First-principles data

Si2GeN4 (P2_1/m, No. 11) by DFT-PBEsol -> average distance between Si and its 4 nearest neighbours 1.744 Å